orthorhombic Ir₄ZnGa₂Ge₃ (P2₁2₁2); DFT-r2SCAN; volume 15.4 Å³/atom
monoclinic Dy₄CrMn₃BeB₁₅ (Pm); DFT-r2SCAN; volume 9.8 Å³/atom
orthorhombic GeSiSe₃ (Imma); DFT-r2SCAN; volume 25.8 Å³/atom
orthorhombic BiVWO₆ (Pna2₁); r2SCAN+U; volume 12.3 Å³/atom
trigonal Rb₃Au₃Zn₄ (P3̄m1); DFT-r2SCAN; volume 29.6 Å³/atom
Be12Si8BAsO24 (P-43m); DFT-r2SCAN; volume 9.5 Å³/atom
monoclinic Ba₃Pb₃Ti₅GeO₁₈ (Cm); DFT-r2SCAN; volume 13.1 Å³/atom
V3N (Cmc21); DFT-r2SCAN; volume 11.3 Å³/atom